First-principles data

Compound	Space group	Case	Theory	Remark	Result
OH adsorbed on bare Cu2O(111)	-	coverage 0.81 per nm², intact	r2SCAN+rVV10	the gap nearly closes, so it's sensitive to the cell and method; distant slab atoms move, so it may depend on the cell's size; the surface is metastable, as it has a lower form	net Bader charge of the adsorbate -0.56 e; change in vacuum level on adsorption -0.01 eV; size of the Hirshfeld-partitioned spin moment on the adsorbed species 0.10 μB
silanol-terminated SiO$_{2}$ (α-cristobalite, (101) face) with 4.9 single ≡Si–OH sites per nm²	-	C atom (in C13H17HfO; bonded to 3 H and C; one of 2 alike) of the adsorbed product of the step O-H* + Hf(MeCp)2Me(OMe) → O-Hf(MeCp)2(OMe)* + CH4, coverage 0.61 per nm²	HSE06 ΔSCF on r2SCAN+rVV10 geometries	its lab check passed, but had no case like this; the product may have lower forms	binding energy E$_{b}$ of the carbon 1s level with respect to the vacuum level of the surface without adsorbates (calibrated to one measured line) 290.28 eV
isolated Ir atom on substrate-free 1H-WS$_{2}$ single layer with two side-by-side through-thickness S divacancies	-	where it lands	r2SCAN+rVV10	this method missed its lab check	magnitude of z relative to the sheet midplane 1.80 Å
amorphous Ga-Zn oxide (Ga:Zn = 1:1)	-	O atom (bonded to 1 Ga and 3 Zn; 3.34 Å from the defect) at interstitial H (charge -1; as H on metal; nearest metals Zn at 1.7 Å, Zn at 1.9 Å, Ga at 2.4 Å, Ga at 3.2 Å and Zn at 3.3 Å)	LAK on r2SCAN geometries	such values missed their lab check; a learned potential made the glass; usually not the lowest form at this charge	¹⁷O QCC (C_Q) 3.90 MHz
H loss from AlH$_{2}$I⁺ to give AlHI⁺ in the gas phase	-	-	ωB97M-V//ωB97X-D3(BJ)	not checked against measurements	dissociation energy D_0 1.15 eV
bare Mo(110) surface	-	reaction Mo(cht)(CO)3 → Mo(cht)(CO)2* + CO* (Mo(cht)(CO)3 = tricarbonyl(cycloheptatriene)molybdenum) at a full inhibitor layer of bis(dimethylamino)dimethylsilane (bound by SiMe2(NMe2)2 → SiC6H17N2* + ½ H2; 2.0 per nm²), 1.54 nm² cell	optB88-vdW//r2SCAN+rVV10	not checked against measurements; the inhibitors move aside, over an unknown barrier; the top may be a constrained point on the way into the layer	E$_{TS}$ relative to the separated reactants 0.23 eV; ΔE‡ shift of the TS level by the inhibitor (inhibited − uninhibited, best site on each) 4.87 eV
indium zinc oxide (amorphous, 1 In per 3 Zn)	-	O atom (bonded to 4 Zn; 3.92 Å from the defect) at interstitial H (charge +1; as a hydroxyl; nearest metals Zn at 2.3 Å, Zn at 2.3 Å, Zn at 2.5 Å, Zn at 2.5 Å and In at 2.6 Å)	r2SCAN meta-GGA	such values missed their lab check; a learned potential made the glass	¹⁷O QCC (C_Q) 4.02 MHz; EFG asymmetry parameter η 0.31
bixbyite indium(III) oxide	Ia-3, no. 206	nearest-neighbor Sn$_\text{In}$–F$_\text{i}$ pair, charge 0, on the In site with 6 O at 2.18 Å	r2SCAN meta-GGA	-	Q_O (Bader, single atom at r = 3.2 Å from the defect centre) -1.30 e; Q_In (Bader, single atom at r = 3.4 Å from the defect centre) 1.96 e; Q_O (Bader, single atom at r = 3.4 Å from the defect centre) -1.29 e; Q_O (Bader, single atom at r = 3.7 Å from the defect centre) -1.27 e; Q_O (Bader, single atom at r = 4.0 Å from the defect centre) -1.27 e; Q_O (Bader, single atom at r = 4.1 Å from the defect centre) -1.29 e
reaction N2H4* → 2 NH2* on Ru(0001) precovered with 1.3 (EtCp) per nm²	-	1.59 nm² cell	rev-vdW-DF2	-	d(N–N) at the saddle point for the bond being cleaved 1.86 Å; rigid-slab imaginary frequency at the first-order saddle point, given as a positive number 413 cm⁻¹; Bader charge on the adsorbate in the transition state (net) -0.13 e; E$_{ZPE}$(TS) − E$_{ZPE}$(IS) -0.10 eV
SiH$_{2}$OC(CH$_{3}$)(CHC(CH$_{3}$)(O))(a) fragmentation to acac(a) + SiH$_{2}$(a) on (011)-oriented PtSi with a terminating layer of Si (axes chosen so that b < a < c)	-	acac: acetylacetonate	rev-vdW-DF2	not checked against measurements	energy change of the surface reaction, each species adsorbed on its own 0.47 eV
a 4-layer stack of WSe2 in AbA BcB CbC AcA stacking	-	sites lettered from the bottom, anions in capitals	rev-vdW-DF2 with spin-orbit coupling	not checked against measurements	valence band maximum at the Γ point with respect to the top-surface vacuum level -5.006 eV; share of the VBM partial charge density in layer 1 from the bottom 9 %; share of the VBM partial charge density in layer 2 from the bottom 41 %; share of the VBM partial charge density in layer 3 from the bottom 41 %; share of the VBM partial charge density in layer 4 from the bottom 9 %; CBM energy at 0.56 of the distance from Γ to K, referenced to the top-surface vacuum level -4.022 eV
gas-phase dissociative electron attachment e⁻ + Zr(CF3)(OMe)3 → Zr(OMe)3 + CF3⁻	-	-	ωB97M-V//ωB97X-D3(BJ)	not checked against measurements	thermodynamic threshold energy at 0 K 1.49 eV